Calculated properties

Calculations on C28H24N2O4S4 (P-1, #2) with rVV10 (remark: without LO-TO splitting) yield an ω_max(Γ) of 3148 cm-1.